| Crystal | Symmetry | System | Functional | Surface energy [J/m2] |
|---|---|---|---|---|
| Au3Cu | Pmmn | (100) surface, 11.6 Å film | PET-OMat-S (machine-learned potential) | 0.8 |